Computed values

Compound  Space group  System  Method  Remark  Result
Si  Fd-3m, cubic  substitutional Sn solute on the Si site at a coherent (111) twin boundary, defect charge of 0  r2SCAN (VASP)  -  ΔV$_{rel}$ at a site remote from the fault plane 11.6 Å^3
monoclinic HfO$_{2}$  P2$_{1}$/c, monoclinic  Ir in an interstitial position, ground-state structure at each charge state q  DD-r2SCAN  not checked against measurements  relaxation volume in charge state -1 with the Fermi level at the valence band maximum 11.4 Å^3; relaxation volume of the defect with charge -1, electron chemical potential at the CBM 10.2 Å^3; ∂E^f/∂ε$_{biax}$, (001) plane, tensile ε > 0, q = -1, E$_{F}$ = VBM -234 meV/%; ∂E$_{form}$/∂ε for [100] uniaxial loading with free lateral relaxation, tensile strain positive, charge -1, Fermi energy at the VBM -82 meV/%
NiSi  Pnma, orthorhombic  B in an interstitial position, ground-state configuration, B adjacent to 4 Si and 6 Ni  r2SCAN meta-GGA  rough, from a coarse k-mesh  relaxation volume 5.6 Å^3
monoclinic ZrO$_{2}$  P2$_{1}$/c, monoclinic  Cr at the Zr position, ground-state structure at each charge state q  r2SCAN meta-GGA  not checked against measurements  relaxation volume in charge state -2 with the Fermi level at the valence band maximum 3.6 Å^3; relaxation volume of the defect with charge -2, electron chemical potential at the CBM 3.3 Å^3